At the RPBE//r²SCAN+rVV10 level, the reaction 1/2 O2(g) → O(surface) on Cu(100) + 15.8 O/nm² (adsorbed on the bare surface) (1.01 nm² cell) (remark: r2SCAN+rVV10 missed its lab check; a rebuilt layer, which a real surface needn't reach; r2SCAN+rVV10's magnetism here may be an artefact) shows a mean reaction energy (from zero up to this coverage) of -0.94 eV and a mean reaction energy (from 11.8 per nm² up to this coverage) of -0.61 eV.
According to HSE06, the point defect C_O in beta-Ga2O3 (on the O site with 3 Ga neighbours at a mean 1.87 Å, net spin 0 μB at charge +2 and 1 μB at charge +1, in a metastable form at charge +2) (remark: one charge is never the lowest (negative U)) has a mass-weighted displacement ΔQ between the charge states (+2/+1) of 3.35 amu^½ Å and a largest displacement of an atom between the charge states (+2/+1) of 0.24 Å.
According to LDA on r²SCAN+rVV10 geometries, a free-standing (111) film of 5 cation layers cut from polar orthorhombic (Pca21) HfO2 (polar axis c, with 2 × (F⁻ added on the positive face and O replaced by F on the negative face) per 45 Å² cell) (remark: not checked against measurements; includes the effect of the field from its faces' net charge) has an excess energy per surface area (mean of both faces, relative to the crystal and free HF and H2O at 0 K) of 0.539 J/m², an energy relative to the bulk monoclinic (P21/c) phase and free HF and H2O at 0 K of 199.6 meV per cation and an energy change from the bare film (per pair of charges put on the faces, taking up HF and giving off H2O, negative if favorable) of -3.168 eV.
At the optB88-vdW//rev-vdW-DF2 level, on-surface decomposition Al(N(CH3)2)* → Al* + N(CH3)2* over Al/Ni-terminated NiAl(110) (remark: the same calculation in rev-vdW-DF2 missed its lab check; the saddle has no imaginary mode on a rigid slab) shows an activation barrier from the adsorbed reactant of 1.19 eV.
According to rev-vdW-DF2, the surface reaction cyclo[CH2CH2CH2CHCHCH](ads) → chd(ads) + H(ads) on Rh(211) (chd: 1,3-cyclohexadiene) (remark: this method missed its lab check) has an activation barrier from the adsorbed reactant of 0.30 eV.
At the r²SCAN+rVV10 level, the band of the antisymmetric deformation of CH3 bonded to C (2 modes per cell) at the reacting site after the step O-H* + Ru(EtCp)(dmpd) → O-Ru(EtCp)* + Hdmpd (dmpd = 2,4-dimethylpentadienyl) on α-cristobalite SiO2(101) surface with 4.9 single silanol groups per nm² (1.6 nm² cell) (remark: such values missed their lab check in r2SCAN+rVV10; the product may have lower forms) shows a harmonic wavenumber of the band's lowest mode of 1485 cm-1 and a harmonic wavenumber of the band's highest mode of 1501 cm-1.
At the LAK on r²SCAN geometries level, an H atom (of a hydroxyl; nearest O at 0.969 and 2.06 Å; its O has Ga at 1.91 Å (which has 4 O), In at 2.24 Å (6 O)) at interstitial H (charge -1; as a hydroxyl; nearest metals Ga at 2.4 Å, In at 2.6 Å, In at 2.7 Å, In at 2.8 Å and In at 3.2 Å) in a-InGaZnO (In:Ga:Zn = 4:1:1) (remark: such values missed their lab check, which had only other elements; a learned potential made the glass; metals trap two of the electrons, and in HSE06 such forms are almost never as stable as charge +1; includes a lasting rearrangement of the glass) shows a quadrupole coupling C_Q of ²H of 0.285 MHz and a field-gradient asymmetry η of 0.05.
At the HSE06 level, the point defect Ni_Si in 4H-SiC (4H polytype, charge +1, spin 1/2, on the hexagonal site of Si, about Cs symmetry, nucleus: C with 3 Si at 1.90 to 1.91 Å and 1 Ni at 1.93 Å, 1.93 Å from the atom with the most spin) shows an isotropic ¹³C hyperfine coupling a of -3.06 MHz, an axial ¹³C hyperfine coupling b (A∥ = a + 2b) of -7.72 MHz, a net spin on the atom (in its Voronoi cell) of -0.052 electrons, a net s spin on the atom (in its PAW sphere) of -0.002 electrons and a net p spin on the atom (in its PAW sphere) of -0.035 electrons.
At the r²SCAN+rVV10//rev-vdW-DF2 level, HCOOH* → COOH* + H* on Ir(211) (remark: the same calculation in rev-vdW-DF2 missed its lab check; the saddle is mainly another motion than the bond's breaking) shows an activation barrier from the adsorbed reactant of 0.06 eV and an energy of the transition state relative to the gas-phase reactant of -1.28 eV.
At the ωB97M-V/C-PCM//B3LYP-D4 level, the aqueous cleavage of the Si-O bond of Si(CH=CH2)(OH)2-OSiH3 (a cluster model of a low-k film or a silane's monolayer) by HF with H3O⁺ (3 further explicit waters, etchant at 1 mol/L, its parts already together, an alternative to the lowest path found, associative path) (remark: this method missed its lab check) shows a Gibbs energy barrier at 25 °C (largest rise from the reactants or any minimum reached first) of 70.9 kJ/mol.
At the HISS level, a Si dangling bond (backed by three Si, a centre of the Pb family) near the interface of SiO2 on Si(001) (model 2) (1.2 Å into the Si from interface 2, total charge 0, reaction: Si• + H2 → Si-H + H) (remark: one path at one site in one model; the released atom ends up bonded, not free; the same calculation in HSE06 missed its lab check) shows a forward barrier of 0.63 eV, a reverse barrier of 0.76 eV and a reaction energy (final less initial state) of -0.14 eV.
According to B3LYP-D4/C-PCM, the fifth intermediate in the aqueous cleavage of the Si-N bond of Si(NH2)3-N(SiH3)2 (a cluster model of silicon nitride) by H3PO4 with H3O⁺ (3 further explicit waters, etchant at 1 mol/L, its parts already together, associative path; at this point: adduct) has a Si-N distance (bond to the leaving group) of 1.984 Å.
According to ωB97M-V//ωB97X-D3(BJ), the gas-phase dissociative electron attachment e⁻ + SiMe2(OSiH3) → SiMe2 + SiH3O⁻ (remark: not checked against measurements) has a thermochemical threshold energy at 0 K of 1.22 eV.
At the r²SCAN level, an In atom (bonded to 5 O; to 6 O without the defect; 2.98 Å from the defect) at interstitial H (charge +1; as a hydroxyl; nearest metals Zn at 2.3 Å, In at 2.6 Å, Ga at 2.6 Å, Zn at 2.7 Å and In at 3.0 Å) in a-InGaZnO4 model prepared by cooling at 270 K/ps (remark: not checked against measurements; a learned potential made the glass; without the cell's charged background, about 0.2 eV higher per unit of positive charge; with the core hole its sign may differ) shows an initial-state In 1s binding-energy shift (relative to its element's mean in the defect-free film) of 0.44 eV and an initial-state In 1s binding-energy shift (relative to the same atom without the defect) of 0.22 eV.
At the PBEsol ΔSCF on r²SCAN+rVV10 geometries level, a surface Ti atom (bonded to 5 O, and to N of the adsorbate; 0.9 Å below the adsorbate-free surface's top heavy atom) beside the adsorbed product of the step SiMe3(NMe2) → SiMe3* + NMe2* on bare rutile TiO2(110) (coverage 0.87 per nm²) (remark: its lab check passed, but had no case like this; the product may have lower forms; less sure for a transition metal in a compound) shows a core-level Ti 2p3/2 binding-energy shift (relative to the substrate's own line) of -0.48 eV.
According to PBEsol, a 3-atom W cluster on Ru(0001), with a full layer of H in fcc hollows (lowest form found, including any reaction with the surface) (remark: the same calculation in r2SCAN+rVV10 missed its lab check; it reacts with the surface, and a lower structure may well be missing) has a binding energy per atom against isolated adatoms (positive if bound) of 1.75 eV, an energy per atom relative to the bulk metal of 1.54 eV and a binding energy per atom against free atoms (positive if bound) of 7.61 eV.
At the HSE06 level, tetragonal (P42/nmc) Hf0.5Zr0.5O2 with N on 1.56% of the anion sites and F on 1.56% of the anion sites (stress-free, one quasi-random Hf16Zr16O62NF cell) (remark: not checked against measurements; the tetragonal cell is distorted, and is tetragonal only on average) shows a computed band gap (counting any defect levels) of 5.48 eV.
According to rev-vdW-DF2, TiI4* ⟶ TiI3* + I* at the Al-terminated (110) facet of γ-phase TiAl (remark: this method missed its lab check; DFT didn't follow the whole path) has an energy of the transition state relative to the gas-phase reactant of -0.86 eV.
At the r²SCAN-D4//ωB97X-D3(BJ) level, gaseous NbCl4(NHMe) (name: tetrachloro(methylamido)niobium) (remark: not checked against measurements; the ion is at best metastable) shows an adiabatic ionization energy of 8.57 eV.
At the CCSD(T)//ωB97X-D3(BJ) level, the gas-phase dissociative electron attachment e⁻ + Me-amd → CH3NC(CH3)NCH2⁻ + H (parent molecule: the neutral radical of the N,N'-dimethylacetamidinato ligand) (remark: not checked against measurements) shows a thermochemical threshold energy at 0 K of 1.59 eV.
At the rev-vdW-DF2 level, atomic H on the Si-terminated tetragonal MoSi2(112) surface (the most weakly bound atom of an adsorbed layer of 9.7 H atoms/nm² (8 per cell), with the others left on the surface, most stable site) shows a vibrational frequency of H in the fixed host (lowest of three modes) of 418 cm⁻¹, a vibrational frequency of H in the fixed host (middle of three modes) of 568 cm⁻¹ and a vibrational frequency of H in the fixed host (highest of three modes) of 1743 cm⁻¹.
At the TASK on r²SCAN+rVV10 geometries level, a shorted capacitor of tetragonal (P4mm) BaTiO3 (001) between RuO2-ended SrRuO3(001) electrodes (9 cation planes thick, ending in BaO, cubic perovskite SrRuO3 strained to fit the film, abrupt single-domain model, polarity named as it started) (remark: the same calculation in HSE06 missed its lab check; the film is so thin that its interfaces distort its middle; the film lost most of its polarization as it relaxed) shows an electron barrier (interface that the polarization points away from) of 0.89 eV, an electron barrier (interface that the polarization points toward) of 0.82 eV, a hole barrier (interface that the polarization points away from) of 1.68 eV and a hole barrier (interface that the polarization points toward) of 1.75 eV.
At the LDA level, (Sc, Ta)-codoped t-ZrO2 (P42/nmc) with dopants on 12.5% and 12.5% of cation sites, respectively (stress-free, one quasi-random Zr24Sc4Ta4O64 cell) (remark: not checked against measurements) shows a shortest edge of the pseudocubic cell of 5.010 Å, a middle edge of the pseudocubic cell of 5.021 Å and a longest edge of the pseudocubic cell of 5.098 Å.
According to transition-state theory on optB88-vdW//r²SCAN+rVV10, SnCl4 adsorbed on (110) face of silicon in which every outermost atom carries one hydrogen atom (1.25 nm² cell) (remark: not checked against measurements) has a log10 of the rate constant of molecular desorption in s⁻¹ (150 °C) of 11.6, a log10 of the rate constant of molecular desorption in s⁻¹ (250 °C) of 12.5 and a log10 of the rate constant of molecular desorption in s⁻¹ (350 °C) of 13.0.